DFT results

Compound & Symmetry & Theory & Remark & Energy relative to the composition-weighted average of Cd$_3$HgSe$_4$ and Mg$_3$HgSe$_4$ in their R3m forms [meV per atom] \\
\hline
Mg$_2$CdHgSe$_4$ (magnesium cadmium mercury selenide) & No. 8 & WC & doubtful: it includes the strain energy of another functional's geometry & 0.088 \\